Simulation summary

Within PBEsol on HSE06 geometries, Cr on Ga's site in zinc-blende GaAs in F-43m (charge 0, spin 3/2, about C3v symmetry, nucleus: As with 4 Ga at 2.45 Å, 6.25 Å from the atom with the most spin, mean of 3 alike) (remark: the isotropic part lacks core polarization; in a test radical the isotropic part was over 25% off the all-electron value) is found to have a ⁷⁵As isotropic hyperfine coupling constant a_iso of 13.3 MHz and a ⁷⁵As dipolar hyperfine coupling A_dip (A∥ = A_iso + 2A_dip) of 0.06 MHz.

Within PBEsol on HSE06 geometries, the complex formed by an As-on-Si substitution and a Ti-on-Si substitution (As_Si–Ti_Si) in 4H-carborundum (4H polytype, charge 0, spin 1/2, on the hexagonal site of Si and the quasi-cubic site of Si, about Cs symmetry, nucleus: As with 4 C at 1.89 to 1.94 Å, part of the defect, 3.2 Å from the atom with the most spin) (remark: the isotropic part lacks core polarization; in a test radical the isotropic part was over 25% off the all-electron value) is found to have a ⁷⁵As isotropic hyperfine coupling constant a_iso of 411 MHz and a ⁷⁵As dipolar hyperfine coupling A_dip (A∥ = A_iso + 2A_dip) of 4.93 MHz.